the transition state of the gas-phase ligand exchange SnCl4 + Ga(CH3)3 → Sn(CH3)Cl3 + Ga(CH3)2Cl, singlet path by ωB97X-D3(BJ) => Ga-Cl distance (forming bond) 2.54 angstrom, Mayer bond order between the bond-forming Ga and Cl atoms 0.28